Computed values

At the r²SCAN level, Hf₉Ga₂C₆ (P3̄1m, No. 162) shows a B0 of 143 GPa. At the r2SCAN+rVV10 level, KBa₇Bi₃Te₃ (R3, No. 146) shows a B0 of 27 GPa. According to r²SCAN, La2AlRhO6 (P21/c) has a B0 of 190 GPa. At the r²SCAN level, PbSc₂S₄ (Pnma, No. 62) shows a B0 of 74 GPa. At the r²SCAN level, PdAl2 (Im-3m) shows a B0 of 121 GPa. According to r²SCAN, Ca₅LaCoGe₅ (P2₁/m, No. 11) has a B0 of 48 GPa. At the r²SCAN level, CsGa4O(OH)3F8 (P1) shows a B0 of 90 GPa. According to r²SCAN, Zr₃Co₄Si₄ (Immm, No. 71) has a B0 of 176 GPa. According to r²SCAN, Mn₂Al₂Si (P4/nmm, No. 129) has a B0 of 126 GPa. According to r²SCAN, Li₂ZrO₃ (C2/c, No. 15) has a B0 of 97 GPa. At the r²SCAN level, Fe₃Co₃B₂Te (P4₂/mcm, No. 132) shows a B0 of 131 GPa. According to r2SCAN+U+rVV10, Mn₂ZrF₈·6H₂O (C2/c, No. 15) has a B0 of 49 GPa. At the r²SCAN level, Na2Ba4(O2)5 (C2/m) shows a B0 of 70 GPa. At the r2SCAN+rVV10 level, NaInGe₂ (C222₁, No. 20) shows a B0 of 51 GPa. According to r2SCAN+rVV10, BaAc₂GeSe₂ (P3̄m1, No. 164) has a B0 of 51 GPa. At the r²SCAN level, Ba₂ZnN₂ (I4/mmm, No. 139) shows a B0 of 58 GPa.